First-principles data

formula; space group; case; theory; remark; result
tetragonal Hf2Nb5Te2; I4/mmm; -; r2SCAN+rVV10; -; formation energy from the elements -0.32 eV atom⁻¹
ScAl9N10; P3m1; -; r²SCAN; -; "highest piezoelectric coupling k² for thickness-longitudinal vibration 2.9 %; piezoelectric charge coefficient d33 along the direction of its maximum 3.4 pC/N; maximum longitudinal piezoelectric stress coefficient 0.99 C/m2; maximum effective transverse piezoelectric coefficient e31,f 1.01 C/m2; maximum piezoelectric voltage constant g33 37.6 mV m/N; (e31,f²/ε)_max 11.7 GPa"
monoclinic BeAl4Te7; P21; -; G0W0 with the Wannier-Mott model (from r2SCAN); with the binding by the Wannier-Mott model; "calculated optical bandgap at the G0W0/BSE level 2.42 eV; energy of the lowest-lying direct excitonic state at the G₀W₀+BSE level 2.49 eV"
tetragonal ordered ZnTe0.5Se0.5; P-4m2; temperature: 300; r2SCAN+rVV10; -; "r2SCAN Boltzmann-transport lattice thermal conductivity κl along the best-conducting direction at 300 K 13.47 W/m·K; Tr(κL)/3 of the isotopically pure material at 300 K (BTE, r2SCAN functional) 13.69 W/m·K; four-phonon scattering rate of heat-carrying phonons normalized to their total rate at 300 K (Boltzmann equation, r2SCAN functional) 17.3 %; phonon mean free path at which the normalized cumulative κL reaches 0.5 (BTE with r2SCAN, T = 300 K) 144.5 nm; r2SCAN-BTE κl ∥ a at 300 K 13.47 W/m·K; b-axis lattice thermal conductivity at 300 K from the Boltzmann transport equation with r2SCAN 13.47 W/m·K"